Simulation summary

| compound | case | method | remark | ¹¹⁵In nuclear quadrupole coupling constant (C_Q) [MHz] |
|---|---|---|---|---|
| amorphous oxide with a metal composition of In:Ga:Zn = 5:1:6 | In atom (bonded to 6 O; 2.52 Å from the defect) at interstitial H (charge -1; as a hydroxyl; nearest metals Zn at 2.2 Å, Zn at 2.4 Å, In at 2.5 Å, Zn at 2.7 Å and In at 2.7 Å) | LAK on r²SCAN geometries | such values missed their lab check, which had only other elements; a learned potential made the glass; it may ionize in a larger cell; metals trap two of the electrons, and in HSE06 such forms are almost never as stable as charge +1 | 156 |
| amorphous In-Ga oxide (In:Ga = 1:1) | In atom (bonded to 5 O; 2.78 Å from the defect) at interstitial H (charge +1; as a hydroxyl; nearest metals Ga at 2.4 Å, Ga at 2.7 Å, In at 2.8 Å, In at 2.8 Å and In at 2.8 Å) | HSE06 on r²SCAN geometries | such values missed their lab check, which had only other elements; a learned potential made the glass | 184 |
| In2O3 with an amorphous structure | In atom (bonded to 5 O; 3.75 Å from the defect) at interstitial H (charge +1; as a hydroxyl; nearest metals In at 2.6 Å, In at 2.7 Å, In at 2.7 Å, In at 2.9 Å and In at 2.9 Å) | LAK on r²SCAN geometries | such values missed their lab check, which had only other elements; a learned potential made the glass | -235 |
| amorphous oxide with a metal composition of In:Ga:Zn = 5:1:3 | In atom (bonded to 5 O; 3.41 Å from the defect) at an O vacancy holding two H (charge +2; as one H on metal and a hydroxyl; the missing O was bonded to 2 In, 1 Ga and 1 Zn; nearest metals In at 2.2 Å, Zn at 2.2 Å, In at 2.3 Å, Ga at 2.3 Å and In at 3.4 Å) | LAK on r²SCAN geometries | such values missed their lab check, which had only other elements; a learned potential made the glass | 322 |